{"compound": "isolated W atom adsorbed on Ru(0001) covered by two pseudomorphic Cu overlayers", "method": "r²SCAN+rVV10", "remark": "this method missed its lab check on metal adatoms; the adatom is metastable, as it's lower once it enters or rearranges the surface; it's partly embedded in the top layer; functionals disagree on its spin; the added element's arrangement is assumed", "ΔE_ads from the free atom (negative = exothermic) [eV]": -3.525}
{"compound": "isolated Si adatom on Rh(111)", "method": "PBEsol", "remark": "not checked against measurements", "ΔE_ads from the free atom (negative = exothermic) [eV]": -6.226}
{"compound": "isolated Fe adatom on Ir(100)", "method": "RPBE", "remark": "the same calculation in r2SCAN+rVV10 missed its lab check on metal adatoms", "ΔE_ads from the free atom (negative = exothermic) [eV]": -4.643}
{"compound": "individual V adatom on monolayer graphene", "method": "PBEsol", "remark": "the same calculation in r2SCAN+rVV10 missed its lab check on metal adatoms; a closer site of lower spin may have been missed", "ΔE_ads from the free atom (negative = exothermic) [eV]": -1.575}
{"compound": "isolated S adatom on Al(110)", "method": "r²SCAN+rVV10", "remark": "not checked against measurements", "ΔE_ads from the free atom (negative = exothermic) [eV]": -5.112}
{"compound": "a single Pb adatom on monolayer 1T-HfS2", "method": "r²SCAN+rVV10", "remark": "this method missed its lab check on metal adatoms; may depend on the cell and k-mesh", "ΔE_ads from the free atom (negative = exothermic) [eV]": -1.890}
{"compound": "a single V adatom on bare Si(100), with buckled dimers (p(2×2))", "method": "PBEsol", "remark": "the same calculation in r2SCAN+rVV10 missed its lab check on metal adatoms; the adatom is metastable, as it's lower once it enters or rearranges the surface; it lies within the top layers, so is no ordinary adatom; functionals disagree on its spin", "ΔE_ads from the free atom (negative = exothermic) [eV]": -5.376}
{"compound": "isolated Pd adatom on Au(111)", "method": "r²SCAN+rVV10", "remark": "this method missed its lab check on metal adatoms", "ΔE_ads from the free atom (negative = exothermic) [eV]": -3.310}
{"compound": "H adatom on bare NiAl(110)", "method": "r²SCAN+rVV10", "remark": "not checked against measurements", "ΔE_ads from the free atom (negative = exothermic) [eV]": -2.778}
{"compound": "V adatom on bare MgO(100)", "method": "PBEsol", "remark": "the same calculation in r2SCAN+rVV10 missed its lab check on metal adatoms; functionals disagree on its spin", "ΔE_ads from the free atom (negative = exothermic) [eV]": -1.403}
{"compound": "a single Ru adatom on two layers of pseudomorphic Rh on Cu(111)", "method": "r²SCAN+rVV10", "remark": "this method missed its lab check on metal adatoms; a lower site may have been missed; the adatom is metastable, as it's lower once it enters or rearranges the surface; the adatom is partly embedded, or the surface buckles under it; probably depends on the cell's size; functionals disagree on its spin; the slab's magnetism may be an artefact; the added element's arrangement is assumed", "ΔE_ads from the free atom (negative = exothermic) [eV]": -5.906}
{"compound": "a single Na adatom on Hf(0001)", "method": "RPBE", "remark": "the same calculation in r2SCAN+rVV10 missed its lab check on metal adatoms; the slab's magnetism may be an artefact", "ΔE_ads from the free atom (negative = exothermic) [eV]": -1.768}
{"compound": "isolated C adatom on Ta(100)", "method": "PBEsol", "remark": "not checked against measurements", "ΔE_ads from the free atom (negative = exothermic) [eV]": -10.042}
{"compound": "individual rhodium adatom on the surface of monolayer 1T-PtSe₂", "method": "rev-vdW-DF2", "remark": "the same calculation in r2SCAN+rVV10 missed its lab check on metal adatoms", "ΔE_ads from the free atom (negative = exothermic) [eV]": -3.445}
{"compound": "individual molybdenum adatom on the surface of monolayer 1T-ZrS₂", "method": "r²SCAN+rVV10", "remark": "this method missed its lab check on metal adatoms", "ΔE_ads from the free atom (negative = exothermic) [eV]": -3.575}
{"compound": "a single Pb adatom on monolayer 1T-PtS2", "method": "PBEsol", "remark": "the same calculation in r2SCAN+rVV10 missed its lab check on metal adatoms", "ΔE_ads from the free atom (negative = exothermic) [eV]": -1.859}